{"formula": "(010)-oriented orthorhombic VW2Si6 surface", "sg": "Immm", "case": "t_film = 7.8 Å", "xc": "DFT (PBEsol)", "surface energy per unit area [J m⁻²]": 2.65}
{"formula": "tetragonal Hf4MoPd", "sg": "P4/mmm", "case": "Ta_Hf (next to 9 Hf, 1 Mo and 4 Pd), on 1 of 16 sublattice sites", "xc": "r2SCAN+SOC", "remark": "doubtful: it includes the strain energy of another functional's geometry", "substitution energy E_sub [eV]": 0.50}
{"formula": "tetragonal CsPbCl2Br", "sg": "P4/mbm", "xc": "optB86b-vdW", "electron effective mass m* [m_0]": 0.25}
{"formula": "tetragonal Nb4NiGa", "sg": "P4/mcc", "case": "neutral V_Ga, 24-atom simulation cell", "xc": "HSE06 hybrid DFT", "mean density of states in a window of roughly ±0.4 eV centred on EF [states/eV per atom]": 0.710}